planar layered-hexagonal ZnO, constrained flat, in-plane cell vectors of the wurtzite phase's (0001) plane scaled by -1% biaxial strain; HSE06 on r²SCAN+rVV10 geometries (remark: not checked against measurements); anion-aligned VBM shift from the wurtzite film 0.26 eV; anion-aligned CBM shift from the wurtzite film 0.56 eV
layered hexagonal (held flat) GaN with In on 33.3% of the cation sites, clamped to the wurtzite phase's (0001) plane at +3% biaxial strain, one quasi-random Ga32In16N48 cell; HSE06 on r²SCAN+rVV10 geometries (remark: not checked against measurements); anion-aligned VBM shift from the wurtzite film 0.07 eV; anion-aligned CBM shift from the wurtzite film 0.26 eV